Computed values

crystal	space group	functional	result	measured
ZrGe₂Si₃N₈	No. 5	HSE06@PBE	theoretical smallest direct gap 3.243 eV	-
SiO₂	No. 5	DFT (r2SCAN)	theoretical VBM–CBM gap 6.53 eV	SiO2 (phase not stated): band gap = 9.0 eV (indirect)
CsBiO₂	No. 15	DFT-PBE	mass density 5.912 g/cm^3; mean distance to the closest neighbouring atom 2.329 Å; a 8.469 Å; lattice parameter b 9.773 Å; c-axis lattice parameter 6.088 Å; conventional unit cell angle β 123.5 degrees	-
Pb2ZrTiO6	P4/mmm	DFT-PBE	average volume per atom 13.6 A^3/atom	-